First-principles data

formula & space group & system & theory & remark & result \\
\hline
SiC & F-43m, No. 216 & intrinsic-type stacking fault on the (111) plane, ε$_{zz}$ = +3% (z ∥ plane normal), enthalpy at the corresponding fixed σ$_{zz}$ & HSE06 on r2SCAN geometries & not checked against measurements & fault energy -15.1 mJ/m² \\
(010) face of MnP-type NiSi with an isolated N adatom in each surface cell & - & surface cell area 114 Å² & LAK + Boltzmann transport & the same calculation in r2SCAN missed its lab check on pure metals & diffuseness 1 - p of electron scattering (share of drift momentum lost, 0 if specular) 0.738; added resistivity times thickness per surface of a thick film (averaged over current directions) 16.05 μΩ cm nm; added resistivity times thickness per surface of a thick film (current along [100]) 12.46 μΩ cm nm; added resistivity times thickness per surface of a thick film (current along [001]) 19.64 μΩ cm nm; diffuse-scattering cross-section per defect 38.6 Å²; rise in resistivity times thickness over the clean surface's, scaled to one defect per nm² 8.39 μΩ cm nm \\
ZnGaInO$_4$ & P2/m, No. 10 & Li-on-Zn substitution adjacent to a N-on-O substitution (Li$_\text{Zn}$–N$_\text{O}$), Ga and Zn ordered in rows, charge +3, C1 symmetry, local vibrational mode: the 3rd highest of 3 found about its light atoms, mainly a stretch of O-Li & RPBE at r2SCAN's lattice & its lab check passed, but had no case like this; further local modes may be missing; may lie within the host's longitudinal optical band & harmonic wavenumber 720 cm-1 \\
TiSi2 & Fddd & N trapped at a vacancy of Ti, N next to 2 Si, including the vacancy's formation, N taken from N2 gas, removed Ti referred to the pure element & r2SCAN meta-GGA & not checked against measurements & solution energy (without zero-point energy) 4.06 eV; solution energy (with zero-point energy) 4.07 eV \\
bare tungsten(110) & - & reaction Ta(NMe2)5 → Ta(NMe2)4* + NMe2* (Ta(NMe2)5 = pentakis(dimethylamido)tantalum) at a full inhibitor layer of (dimethylamino)trimethylsilane (bound by SiMe3(NMe2) → SiC5H14N* + ½ H2; 2.0 per nm²), less one molecule per cell,, 10 Pa gas pressure, 1.48 nm² cell & transition-state theory on r2SCAN+rVV10 & not checked against measurements; a product has no bond to the surface, and might desorb; its electronic state is in doubt; the product can fall back, so it assumes a further step that takes 1 s; the top may be a constrained point on the way into the layer; with estimated vibrations & log10 of the net rate per site in s⁻¹, ignoring competing reactions (150 °C) -5.4; log10 of the net rate per site in s⁻¹, ignoring competing reactions (250 °C) -7.8; log10 of the net rate per site in s⁻¹, ignoring competing reactions (350 °C) -9.4 \\
a-In–Ga–Zn–O with cation ratio In:Ga:Zn = 5:1:6 & - & In atom (bonded to 5 O at 2.03 to 2.21 Å), melt-quench model no. 4, without defects & r2SCAN meta-GGA & such values missed their lab check, which had only other elements; a learned potential made the glass & quadrupole coupling C_Q of ¹¹⁵In 382 MHz; field-gradient asymmetry η 0.46 \\
atomic Cl(ads) layer on ZrSi$_2$(021) (Si-term., c < a < b) & - & lateral cell area: 0.92 nm² & rev-vdW-DF2 & - & work function (1.1 per nm²) 4.88 eV; mean Bader charge per adsorbate (1.1 per nm²) -0.72 e; work function (3.3 per nm²) 4.68 eV; mean Bader charge per adsorbate (3.3 per nm²) -0.71 e; work function (4.4 per nm²) 5.04 eV; mean Bader charge per adsorbate (4.4 per nm²) -0.71 e \\
tetragonal GeO$_2$ & - & Y-on-Ge substitution (Y$_\text{Ge}$), charge state -1, free-carrier scattering neglected, defect concentration 1 × 10²⁰ cm⁻³, directionally averaged & PBEsol (partly with r2SCAN force constants) + T-matrix and Boltzmann transport & the same calculation in r2SCAN missed its lab check on dopants that give free carriers; the defect's scattering is probably a little low; rough, as an atom is too loosely held to be harmonic & lattice thermal conductivity at 200 K 53.4 W/(m K); lattice thermal conductivity at 400 K 26.0 W/(m K); lattice thermal conductivity at 600 K 17.3 W/(m K) \\
thermal atomic layer deposition of MoSi$_2$ from MoCl$_4$ followed by Si$_3$H$_8$ on the Si-terminated (112) surface of tetragonal MoSi$_2$ & - & doses: 10 Pa for 2 s then 100 Pa for 10 s, with 5 s purges & a mean-field microkinetic model on rev-vdW-DF2 (worse than guessing on published processes) & this model missed its lab check; some by-products' volatility is assumed; saturation is unsure, as dense layers rebuild the surface; no growth of MoSi2; that may be false, as this functional puts deposition too far uphill; not yet steady & net Mo growth per cycle (200 °C) 0.014 atoms/nm²; net Si growth per cycle (200 °C) -0.0098 atoms/nm² \\
(111) face of bare platinum & - & ordered monolayer of the thiol C12H10S (R-SH → RS* + ½ H2, R = biphenyl-4-yl), areal density 4.28 nm⁻², 2-molecule supercell & rev-vdW-DF2 & - & mean number of bonds to the surface 3 per molecule; mean bond length from the molecule's S to the surface's Pt 2.50 Å \\
rhombohedral Sb2Te3 & R-3m & P on Te's site, on the 6c site with 3 Sb neighbours at a mean 3.00 Å & DD-RSH-CAM & - & distance from the P atom to its nearest neighbour, Sb (charge -1) 2.62 Å; displacement of the P atom from the lattice site (charge -1) 0.23 Å \\
reaction dmbd* + O* → CH3C(CH)C(CH2)CH3* + OH* on Ru(0001) & - & dmbd: 2,3-dimethylbutadiene & r2SCAN+rVV10//rev-vdW-DF2 & not checked against measurements & reaction energy (each species adsorbed separately) 0.34 eV \\
coincidence interface of Cu(111) with N-terminated wurtzite AlN(000-1) & - & 13:9 surface unit cells, twist angle 13.9°, in-plane strain in AlN of -2.2% and -2.2% & r2SCAN meta-GGA & not checked against measurements; an idealized interface; the clean interface may be only metastable & work of cleaving inside the Cu, leaving its interfacial layer attached 3.40 J/m² \\
free-standing slab model of the (110) surface of polar orthorhombic Pmn2_1 HfO$_2$ containing 5 cation layers & - & indices based on a 3.4 × 5.1 × 3.8 Å unit cell, bare surfaces & PBEsol on r2SCAN+rVV10 geometries & not checked against measurements & surface energy (mean of both faces) 1.34 J/m²; energy relative to the bulk monoclinic (P21/c) phase 504.2 meV per cation; energy of the crystal that it was cut from relative to the bulk monoclinic (P21/c) phase 115.1 meV per cation; magnitude of the difference between its faces' vacuum levels 0.00 eV \\
W$_5$Si$_3$ & I4/mcm, No. 140 & Si excess of 0.2 at.% & r2SCAN + transition-state theory with r2SCAN vibrations & this method missed its lab check on diffusion in compounds; leaves out a mechanism that could be faster; a lower path may exist & Arrhenius activation energy at 300 °C of the net-transport (not tracer) diffusivity of Si (along c) 2.82 eV; log10 of the net-transport (not tracer) diffusivity of Si in cm²/s at 100 °C (along c) -38.9; log10 of the net-transport (not tracer) diffusivity of Si in cm²/s at 300 °C (along c) -25.6; log10 of the net-transport (not tracer) diffusivity of Si in cm²/s at 400 °C (along c) -21.9; prefactor of the net-transport (not tracer) diffusivity of Si (along c) 0.2 cm²/s; activation volume of the net-transport (not tracer) diffusivity of Si (along c) 1.60 atomic volumes \\
monoclinic P21/c ZrO$_2$ doped with 12.5% Ti on the cation sites & - & -2% biaxial strain relative to the polar phase's (001) plane, lowest-energy orientation for this phase, one Zr$_{28}$Ti$_4$O$_{64}$ SQS cell & DFT (PBEsol) & not checked against measurements & mean static permittivity (at fixed strain) 21.9; static permittivity normal to the film (at fixed strain, with its long axis along the film's normal and its twofold axis in the film's plane) 17.5; mean optical permittivity 5.60; lowest principal static permittivity (at fixed strain) 17.2; middle principal static permittivity (at fixed strain) 23.8; highest principal static permittivity (at fixed strain) 24.6 \\
Si$_{22}$C$_{22}$O$_{33}$H$_{66}$ model of organosilicate glass (SiCOH) with a methyl-to-silicon ratio of 1 & - & reaction Si-O + H2O → Si-OH + H-O of one molecule with one Si-O bond, site-averaged over 3 representative bonds & PBE0-D3(BJ) on r2SCAN+rVV10 geometries & barely checked against measurements; the glass is a bond-switching model; probably about 0.2 eV too low, to judge by coupled cluster on molecules & transition-state energy (relative to the free gas and the empty glass) 1.38 eV; activation barrier (from the molecule's lowest state beside the bond) 1.62 eV \\
the reaction SiClF2* → SiClF* + F* on Si-terminated Mo3Si(110) & - & - & harmonic transition-state theory on optB88-vdW//rev-vdW-DF2 & the same calculation in rev-vdW-DF2 missed its lab check on barriers & log10 of the forward rate constant in s⁻¹ (200 °C) 5.9; log10 of the forward rate constant in s⁻¹ (300 °C) 7.1; log10 of the forward rate constant in s⁻¹ (400 °C) 8.0; log10 of the backward rate constant in s⁻¹ (300 °C, per site at unit coverages) 10.8 \\
(111) face of bare silver & - & ordered monolayer of the carboxylic acid C9H18O2 (R-COOH → RCOO* + ½ H2, R = octyl), areal density 3.97 nm⁻², 2-molecule supercell & optB88-vdW on rev-vdW-DF2 geometries & this kind of calculation missed its lab check; such changes were mostly too negative; noisy by about 0.05 eV & change in work function on coating -0.20 eV \\
gas-phase reaction Ta(NEtMe)5 + H2O → Ta(NEtMe)4(OH) + HNEtMe & - & - & PBE0-D3(BJ) & - & magnitude of the transition state's imaginary frequency 637 cm-1; O-H distance in the transition state (breaking bond) 1.115 Å; Ta-N distance in the transition state (breaking bond) 2.242 Å; N-H distance in the transition state (forming bond) 1.431 Å; Ta-O distance in the transition state (forming bond) 2.304 Å \\
amorphous In-Ga oxide (In:Ga = 1:1) & - & O atom (neighbours Ga at 1.85 Å (which has 6 O), Ga at 1.96 Å (5 O), In at 2.01 Å (5 O); 2.88 Å from the defect) at an O vacancy holding one H (charge -1; as H on metal; the missing O was bonded to 1 In and 2 Ga; nearest metals Ga at 1.9 Å, Ga at 2.1 Å, In at 2.2 Å, In at 3.5 Å and Ga at 3.7 Å) & LAK ΔSCF on r2SCAN geometries & not checked against measurements; a learned potential made the glass; metals trap two of the electrons, and in HSE06 such forms are almost never as stable as charge +1; without the cell's charged background, about 0.2 eV higher per unit of positive charge & core-level O 1s binding-energy shift (relative to its element's mean in the defect-free film) -0.36 eV \\
amorphous Al2O3 with 7.2 OH per nm² & - & N atom (bonded to 2 C and Al; one of 2 alike) of intact adsorbed Al(NMe2)3, coverage 0.90 per nm² & PBEsol ΔSCF on r2SCAN+rVV10 geometries & not checked against measurements; one small patch, and a learned potential made the glass; the surface is metastable, as it has a lower form; at best metastable, as a reacted form is lower; a bond of the surface opens & core-level N 1s binding-energy shift (relative to N bonded to 2 C and Al in gaseous Al(NMe2)3) -0.77 eV \\
α-quartz SiO$_2$(0001) surface at a geminal hydroxyl coverage of 9.7 nm⁻² & - & F atom (bonded to O of the surface; accepting an H bond from O) of reacted F2 (split into FHO (with OH from the slab, with no bond to the surface) and F (on Si)), at a coverage of 0.70/nm² & PBEsol ΔSCF on r2SCAN+rVV10 geometries & its lab check passed, but had no case like this; other products may be lower; less sure, as electrons probably drifted into a level that the hole pulls down & core-level F 1s binding energy (from the vacuum level of the adsorbate-free surface, calibrated to one measured line) 692.74 eV \\
bare TiN(100) & - & F atom (bonded to Ti of the surface; one of 4 alike) of reacted SF6 (split into F2S (with no bond to the surface) and 4 × F (on Ti)), coverage 0.86 per nm² & r2SCAN ΔSCF on r2SCAN+rVV10 geometries & not checked against measurements; other products may be lower & core-level F 1s binding-energy shift (relative to F bonded to S in gaseous SF6, after adding the adsorbate-free surface's work function) -8.43 eV; initial-state part of the F 1s shift (relative to F bonded to S in gaseous SF6, after adding the adsorbate-free surface's work function) -4.63 eV; final-state (screening) part of the F 1s shift (relative to F bonded to S in gaseous SF6, after adding the adsorbate-free surface's work function) -3.80 eV \\